Computed values

Q: What does r2SCAN+U shifted to the HSE06 gap give for LiFeF₃ [No. 11]?
A: The n∞ is 1.48, the electronic contribution to the dielectric constant is 2.19, the RI at 589 nm is 1.49, the Δn(λ → ∞) is 0.025, the birefringence value (Δn) at λ = 589 nm is 0.026 and the Abbe number is 69.

Task: estimate the r2SCAN shifted to the HSE06 gap result for BaCu₄SeS₂ [No. 123].
Answer: n∞ 3.19, electronic contribution to the dielectric constant 10.2, RI at 589 nm 3.49, Δn(λ → ∞) 0.077, birefringence value (Δn) at λ = 589 nm 0.578 and direct-transition absorption onset at α = 1 × 10⁴ cm⁻¹ 0.76 eV

Q: What does r2SCAN+rVV10 shifted to the HSE06 gap give for C₂HN₃PbS [No. 61]?
A: The n∞ is 2.15, the electronic contribution to the dielectric constant is 4.64, the RI at 589 nm is 2.26, the Δn(λ → ∞) is 0.150, the birefringence value (Δn) at λ = 589 nm is 0.173 and the Abbe number is 14.

Q: What does r2SCAN+rVV10 shifted to the HSE06 gap give for CsRbSiTe₃ [No. 12]?
A: The n∞ is 2.22, the electronic contribution to the dielectric constant is 4.92, the RI at 589 nm is 2.41, the Δn(λ → ∞) is 0.158, the birefringence value (Δn) at λ = 589 nm is 0.262 and the direct-transition absorption onset at α = 1 × 10⁴ cm⁻¹ is 2.17 eV.